Simulation summary

compound  case  theory  remark  core-level Al 2p3/2 binding energy (from the vacuum level of the adsorbate-free surface, calibrated to one measured line) [eV]
clean (0001) face of Al<sub>2</sub>O<sub>3</sub> in the alpha phase  surface Al atom (bonded to 3 O, and to N of the adsorbate; 0.3 Å above the adsorbate-free surface's top heavy atom) beside intact adsorbed HNEtMe, θ = 0.73 nm⁻²  r²SCAN ΔSCF on r²SCAN+rVV10 geometries  its calibration, in a metal, may not carry over  78.20